Computed values

Formula  Symmetry  System  Theory  Surface energy γ [J/m^2]
BaSr₂BiIBr₂ (102)  P4/mmm  -  r2SCAN  0.34
rhombohedral V₂O₃ (0001)  -  -  r²SCAN+rVV10  1.83
NdAlO3  Imma  (001) surface  r2SCAN  1.79
ZnH(OH)  P3m1  (112̄0) surface plane  r2SCAN  0.38